DFT results

At the r²SCAN level, Al2 Cu1 W1 (P4/mmm, No. 123) shows a V/N of 14.1 Å^3/atom.
According to r²SCAN, Ge1 Zn2 (Fm3̄m, No. 225) (in the unit cell of Zn₂Si) (remark: without LO-TO splitting) has a highest optical phonon frequency at Γ of 189 cm^-1.
At the HSE06 level, Au4 Hf1 Mn1 (P4/mmm, No. 123) shows an enthalpy of formation of -0.46 eV/atom.
At the LAK level, TiNbMo3 (R3m) shows a calculated bandgap of 0.00 eV.
According to HSE06, Re3Ga (Fm-3m) has a V/N of 14.4 Å^3/atom.
At the SCAN level, Al1 In1 Si2 (P4/mmm, No. 123) shows a DOS near EF (about ±0.2 eV) of 0.434 states/eV per atom and a mean Fermi speed of 10.21 10⁵ m/s.
According to HSE06+D3(BJ), r-BS (R-3m) (remark: doubtful: it includes the strain energy of another functional's geometry) has an enthalpy of formation of -0.58 eV/atom.
At the HSE03 level, Al3 P2 Sb1 (Imm2, No. 44) shows a calculated bandgap of 1.13 eV.